Simulation summary

Eu3Ga2O7 (space group I4/mmm, #139) was studied in r2SCAN, where its net magnetization equals 1.6 μB/atom.
ReScZn (space group R3m, #160) was studied in r2SCAN, where its net magnetization equals 0.0 μB/atom.
LiClO4 (space group P-43m) was studied in r2SCAN, where its net magnetization equals 0.0 μB/atom.
Within r2SCAN+rVV10, LiOH (space group Imm2) is found to have a net magnetization of 0.0 μB/atom.
Within r2SCAN, LiPt2Se3 (space group R-3m, #166) is found to have a net magnetization of 0.0 μB/atom.
WMn4SiB2 (space group I4/mcm) was studied in r2SCAN (remark: the magnetic order is undecided), where its net magnetization equals 0.0 μB/atom.
Within HSE06, BLiMgN2 (space group I-4m2, #119) is found to have a net magnetization of 0.0 μB/atom.
Within r2SCAN+U, Cs3NiO4 (space group Pnma) is found to have a net magnetization of 0.0 μB/atom.
EuPt2Sb2 (space group P4/nmm, #129) was studied in r2SCAN, where its net magnetization equals 0.0 μB/atom.
Be2CaN2 (space group I4/mcm, #140) was studied in HSEsol, where its net magnetization equals 0.0 μB/atom.
Within r2SCAN+rVV10, AgS3Ta (space group Cmcm, #63) is found to have a net magnetization of 0.0 μB/atom.
AsKS5Si3 (space group P1, #1) was studied in r2SCAN, where its net magnetization equals 0.0 μB/atom.